ZrSi2C3 in Imm2, -1.5% uniaxial strain along [010]
functional: HSE
maximum first-shell bond length around carbon: 2.141 Å
average Poisson strain: 0.543 %

Zr₃Ti₆CN₂ in C2/m, No. 12, +0.8% biaxial strain in the (001) plane
functional: r²SCAN
maximum first-shell bond length around carbon: 2.350 Å
perpendicular strain ε⊥ along the (001) normal: -0.477 %

CH₅NO₂ in Pc, No. 7, at 3 GPa
functional: r2SCAN+D3(BJ)
maximum first-shell bond length around carbon: 1.105 Å
volumetric change: -12.15 %

ZrTa₂C in Cmmm, No. 65, +1% biaxial strain in the (001) plane
functional: r²SCAN
maximum first-shell bond length around carbon: 2.442 Å
perpendicular strain ε⊥ along the (001) normal: -0.448 %

CClN in Pmmn, No. 59
functional: HSE06+D3
maximum first-shell bond length around carbon: 1.157 Å

CN in Pnnm, -1.5% biaxial strain in the (010) plane
functional: HSE
maximum first-shell bond length around carbon: 1.584 Å
perpendicular strain ε⊥ along the (010) normal: 0.849 %

SiCN₂ in Pmn2₁, No. 31, +2% biaxial strain in the (001) plane
functional: r²SCAN
maximum first-shell bond length around carbon: 1.583 Å
perpendicular strain ε⊥ along the (001) normal: -1.613 %

monoclinic barium carbonate in P2₁/m, No. 11, at 4 GPa
functional: r²SCAN
maximum first-shell bond length around carbon: 1.286 Å
volumetric change: -11.82 %

orthorhombic potassium cyanide in Pmmn, No. 59
functional: r²SCAN
maximum first-shell bond length around carbon: 1.169 Å

carborundum (SiC) in I2₁2₁2₁, No. 24, at 10 GPa
functional: r²SCAN
maximum first-shell bond length around carbon: 1.600 Å
volumetric change: -4.728 %

Si₂Ge₃C in Imm2, No. 44, at 5 GPa
functional: r²SCAN
maximum first-shell bond length around carbon: 2.095 Å
volumetric change: -4.327 %

TiSi₃C₄ in Amm2, No. 38, +2% biaxial strain in the (001) plane
functional: r²SCAN
maximum first-shell bond length around carbon: 2.029 Å
perpendicular strain ε⊥ along the (001) normal: -1.754 %

monoclinic disilver carbonate, at 2.5 GPa
functional: r²SCAN
maximum first-shell bond length around carbon: 1.296 Å
volumetric change: -4.483 %

Sn₇C in Pmm2, No. 25, +1.5% uniaxial strain along [001]
functional: r²SCAN
maximum first-shell bond length around carbon: 2.424 Å
average Poisson strain: -0.477 %

GeSiC in Imm2, No. 44, +3% uniaxial strain along [100]
functional: r²SCAN
maximum first-shell bond length around carbon: 2.047 Å
average Poisson strain: -0.532 %

monoclinic AgCNS, at 4 GPa
functional: GGA-PBEsol
maximum first-shell bond length around carbon: 1.171 Å
volumetric change: -12.32 %

Si₃CSn₂ in Imm2, No. 44, +0.75% biaxial strain in the (100) plane
functional: r²SCAN
maximum first-shell bond length around carbon: 2.315 Å
perpendicular strain ε⊥ along the (100) normal: -0.589 %

LuCoC₂ in Amm2, No. 38
functional: r²SCAN
maximum first-shell bond length around carbon: 1.376 Å

Y2C3N6 in C2/m, -3% biaxial strain in the (001) plane
functional: HSE
maximum first-shell bond length around carbon: 1.238 Å
perpendicular strain ε⊥ along the (001) normal: 1.107 %

C₃BrN in P2₁/m, No. 11, at 2 GPa
functional: HSE06+D3
maximum first-shell bond length around carbon: 1.353 Å
volumetric change: -16.43 %

C₃IN in P2₁/m, No. 11, at 3 GPa
functional: HSE06+D3
maximum first-shell bond length around carbon: 1.350 Å
volumetric change: -22.09 %

Si₇C in Amm2, No. 38
functional: r²SCAN
maximum first-shell bond length around carbon: 2.135 Å

V3C2N in Immm, +1% biaxial strain in the (001) plane
functional: r²SCAN
maximum first-shell bond length around carbon: 2.081 Å
perpendicular strain ε⊥ along the (001) normal: -0.601 %

In₂C₃N₆ in C2/m, No. 12, +3% uniaxial strain along [100]
functional: HSE
maximum first-shell bond length around carbon: 1.269 Å